Simulation summary

At the HSE06 level, the (11-20) surface of LaTlSeTe (space group R3m) (6.7 Å film) shows a surface energy of 0.55 J/m2.
At the HSE06 level, the (10-11) surface of Ta6Zn7 (space group R-3m) (12.8 Å thick layer) (remark: doubtful: it includes the strain energy of another functional's geometry) shows a surface energy of 2.57 J/m2.